Calculated properties

When the gas-phase dissociative electron attachment e⁻ + CoCp(SMe2) → Co(SMe2)⁻ (rearranged) + Cp is calculated with r2SCAN-D4//ωB97X-D3(BJ) (remark: not checked against measurements), the thermochemical threshold at 0 K is 1.94 eV.
When the gas-phase dissociative ionization e⁻ + Cu(OH)(iPr-amd) → Cu(iPr-amd) + OH⁺ + 2 e⁻ (iPr-amd: N,N'-diisopropylacetamidinato) is calculated with PBE0-D3(BJ)//ωB97X-D3(BJ) (remark: not checked against measurements; the double hybrid and the other functionals disagree), the thermochemical threshold at 0 K is 16.23 eV.
We ran r2SCAN-D4//ωB97X-D3(BJ) on dissociative electron attachment to gas-phase MoCl5(THF) yielding MoCl5⁻ and tetrahydrofuran (thf: tetrahydrofuran) (remark: not checked against measurements) and found that its thermochemical threshold at 0 K is -3.01 eV.
We ran CCSD(T)//ωB97X-D3(BJ) on e + TaF5(PH3) → F + TaF4(PH3)+ + 2e (dissociative ionization, gas phase) (remark: not checked against measurements) and found that its thermochemical threshold at 0 K is 12.82 eV.
When the gas-phase dissociative ionization e⁻ + BBr3(NHMe2) → BBr3 + HNMe2⁺ + 2 e⁻ is calculated with ωB97M-V//ωB97X-D3(BJ) (remark: not checked against measurements), the thermochemical threshold at 0 K is 9.67 eV.
We ran r2SCAN-D4//ωB97X-D3(BJ) on the gas-phase dissociative electron attachment e⁻ + MnCp(CO)(NCMe) → MnCp(CO)⁻ + MeCN (NCMe: acetonitrile) (remark: not checked against measurements; a ground state's spin is unsure) and found that its thermochemical threshold at 0 K is 0.16 eV.
When the gas-phase ion-pair formation e⁻ + SbCl2(OiPr) → SbCl(OiPr)⁺ + Cl⁻ + e⁻ is calculated with r2SCAN-D4//ωB97X-D3(BJ) (remark: not checked against measurements), the thermochemical threshold at 0 K is 7.41 eV.
We ran r2SCAN-D4//ωB97X-D3(BJ) on the gas-phase dissociative ionization e⁻ + Mg(NMe2)(OH) → Mg(OH) + NMe2⁺ (rearranged) + 2 e⁻ (remark: not checked against measurements) and found that its thermochemical threshold at 0 K is 8.53 eV.
We ran ωB97M-V//ωB97X-D3(BJ) on the gas-phase dissociative electron attachment e⁻ + Nb(iPr)F4 → Nb(iPr)F3⁻ (rearranged) + F (remark: not checked against measurements; a ground state's spin is unsure) and found that its thermochemical threshold at 0 K is 4.31 eV.
We ran B2GP-PLYP-D3(BJ)//ωB97X-D3(BJ) on the gas-phase dissociative electron attachment e⁻ + CoH(iPr-amd) → Co(iPr-amd)⁻ + H (iPr-amd: N,N'-diisopropylacetamidinato) (remark: not checked against measurements; a ground state's spin is unsure) and found that its thermochemical threshold at 0 K is 2.78 eV.
When the gas-phase dissociative ionization e⁻ + HfH(NMe2)2 → Hf(NMe2)2 + H⁺ + 2 e⁻ is calculated with CCSD(T)//ωB97X-D3(BJ) (remark: not checked against measurements), the thermochemical threshold at 0 K is 16.42 eV.
When the gas-phase ion-pair formation e⁻ + Si(NMe2)(OMe)3 → Si(OMe)3⁻ + NMe2⁺ (rearranged) + e⁻ is calculated with r2SCAN-D4//ωB97X-D3(BJ) (remark: not checked against measurements), the thermochemical threshold at 0 K is 8.76 eV.
We ran B2GP-PLYP-D3(BJ)//ωB97X-D3(BJ) on the gas-phase dissociative ionization e⁻ + HfF2(NMe2)2 → HfF2(NMe2) + NMe2⁺ (rearranged) + 2 e⁻ (remark: not checked against measurements) and found that its thermochemical threshold at 0 K is 9.83 eV.
When the gas-phase ion-pair formation e⁻ + CrCp(CO)(NO) → CrCp(CO)⁺ + NO⁻ + e⁻ is calculated with r2SCAN-D4//ωB97X-D3(BJ) (remark: not checked against measurements), the thermochemical threshold at 0 K is 9.17 eV.
We ran ωB97M-V//ωB97X-D3(BJ) on the gas-phase ion-pair formation e⁻ + W(NtBu)(NMe2)2 → W(NtBu)(NMe2)⁻ + NMe2⁺ (rearranged) + e⁻ (remark: not checked against measurements; a ground state's spin is unsure) and found that its thermochemical threshold at 0 K is 8.65 eV.
We ran PBE0-D3(BJ)//ωB97X-D3(BJ) on the gas-phase dissociative ionization e⁻ + Co(EtCp)(OH) → Co(OH) + EtCp⁺ + 2 e⁻ (remark: not checked against measurements; a ground state's spin is unsure) and found that its thermochemical threshold at 0 K is 11.26 eV.
When the gas-phase ion-pair formation e⁻ + MoO2(NMe2) → MoO2⁻ + NMe2⁺ (rearranged) + e⁻ is calculated with PBE0-D3(BJ)//ωB97X-D3(BJ) (remark: not checked against measurements), the thermochemical threshold at 0 K is 7.62 eV.
When the gas-phase dissociative ionization e⁻ + FeCpEt(CO)2 → FeCpEt(CO)⁺ + CO + 2 e⁻ is calculated with PBE0-D3(BJ)//ωB97X-D3(BJ) (remark: not checked against measurements), the thermochemical threshold at 0 K is 8.04 eV.
When the gas-phase dissociative electron attachment e⁻ + Co(CO)(NO)(py) → Co(CO)(py) + NO⁻ (py: pyridine) is calculated with B2GP-PLYP-D3(BJ)//ωB97X-D3(BJ) (remark: not checked against measurements; spin-contaminated; an electronic state is unsure), the thermochemical threshold at 0 K is 1.41 eV.
When the gas-phase dissociative ionization e⁻ + TiEt4 → TiEt3 + C2H5⁺ + 2 e⁻ is calculated with ωB97M-V//ωB97X-D3(BJ) (remark: not checked against measurements), the thermochemical threshold at 0 K is 10.49 eV.
When the gas-phase dissociative electron attachment e⁻ + MoO2H(iPr-amd) → Mo(O)H(iPr-amd)⁻ + O (iPr-amd: N,N'-diisopropylacetamidinato) is calculated with B2GP-PLYP-D3(BJ)//ωB97X-D3(BJ) (remark: not checked against measurements), the thermochemical threshold at 0 K is 6.08 eV.
When the gas-phase dissociative ionization e⁻ + ScH(tBu)2 → Sc(tBu)2⁺ (rearranged) + H + 2 e⁻ is calculated with PBE0-D3(BJ)//ωB97X-D3(BJ) (remark: not checked against measurements), the thermochemical threshold at 0 K is 7.87 eV.
We ran ωB97M-V//ωB97X-D3(BJ) on the gas-phase ion-pair formation e⁻ + Mo(NMe2)2 → Mo(NMe2)⁻ + NMe2⁺ (rearranged) + e⁻ (remark: not checked against measurements) and found that its thermochemical threshold at 0 K is 8.21 eV.
When the gas-phase ion-pair formation e⁻ + Zr(OMe)4(PH3) → Zr(OMe)3(PH3)⁺ + OCH3⁻ + e⁻ is calculated with PBE0-D3(BJ)//ωB97X-D3(BJ) (remark: not checked against measurements), the thermochemical threshold at 0 K is 7.77 eV.